Simulation summary

formula & case & functional & remark & ground-state QTAIM charge of Al [e] & Al Bader charge (core-hole state, incl. hole charge) [e] & spread of initial-state Al 2p3/2 binding-energy shifts over like sites (maximum minus minimum) [eV] \\
\hline
bare alpha-Al$_2$O$_3$ (0001) & surface Al atom (bonded to 3 O, and to C of the adsorbate; 0.4 Å above the adsorbate-free surface's top heavy atom; one of 2 alike) beside intact adsorbed AlMe2(OiPr), adsorption density 0.73 nm⁻² & r²SCAN on r²SCAN+rVV10 geometries & at best metastable, as a reacted form is lower & 2.46 & 2.84 & 0.06 \\